| Compound | Symmetry | System | Method | Result |
|---|---|---|---|---|
| diiron arsenide (Fe2As) | P4/nmm | - | r²SCAN | formation energy per atom -0.03 eV per atom |
| Bi2Zn2Sb4Te4Se3S4 | P-3m1 | neutral Zn vacancy | r²SCAN+rVV10 | net moment change per monovacancy (ΔM_vac) 0.00 Bohr magnetons |
| W2Mn4Si5 | Ibam | - | r²SCAN | B_0 178 GPa |
| HfPd2Ag | I4/mmm | - | r²SCAN | density 12.61 g/cm³; energy relative to competing phases 49 meV/atom; atomization energy per atom 4.94 eV per atom; density of states at the Fermi level 0.37 per eV per atom |